HSE06 hybrid DFT predicts that the •Si≡Si3 defect near the HfO<sub>2</sub>/Si(001) interface (0.7 Å into the Si from interface 2, the lower (001) face of Si against HfO2, total charge 0, reaction: Si-H + NH3 → Si-NH2 + H2) (remark: one path at one site in one model; an end point may not be fully relaxed; not checked against measurements) has a relative energy of the initial configuration (zero: neutral passivated defect alone + gaseous NH<sub>3</sub>) of -0.34 eV.